Task: estimate the hybrid DFT (HSE06) result for Ag₄Al (Immm) (at 15 GPa).
Answer: atomic volume 15.3 Å3/atom

Task: estimate the PET-OMat-S (machine-learned potential) result for Zr₃TaC₂N₂ (R3̄m) (-3% biaxial strain in the (0001) plane).
Answer: energy difference ΔE with respect to the unstrained lattice 32.61 meV atom⁻¹ and direction-averaged in-plane stress σip (positive for tension) -15.02 GPa

Q: What does DFT-PBEsol give for Ba₂SrB₂O₆ (R3̄m) (remark: doubtful)?
A: The directional harmonic mean hole mass ⟨1/mh*⟩⁻¹ is 1.661 m0.

Task: estimate the DFT (r2SCAN) result for Al₂CO (R3̄m) (at 12 GPa).
Answer: frequency of the lowest Γ-point optical mode (negative values denote imaginary frequencies) 159.4 cm⁻¹, lattice thermal conductivity (κxx + κyy + κzz)/3 at 300 K 27.96 W/m·K, phonon thermal conductivity perpendicular to the c-axis at 300 K 29.52 W/m·K and directionally averaged lattice thermal conductivity at 300 K without isotope scattering 28.00 W/m·K

Q: What does RS-DDH+SOC give for CdZn₂S₂Te (Imm2)?
A: The computed minimum direct band gap is 1.577 eV.

Q: What does r²SCAN+SOC give for SrLaAg₂Ge₂ (P3̄m1)?
A: The formation energy per atom is -0.61 eV/atom.

Task: estimate the hybrid DFT (HSE06) result for TiV2C2 (R-3m) (remark: without LO-TO splitting).
Answer: ω_max(Γ) 704 cm⁻¹

Q: What does MACE-MPA-0 (machine-learned potential) give for HgBe₃S₂Se₂ (Pmm2) (-1.6% biaxial strain in the (001) plane)?
A: The energy difference ΔE with respect to the unstrained lattice is 3.101 meV atom⁻¹ and the direction-averaged in-plane stress σip (positive for tension) is -1.684 GPa.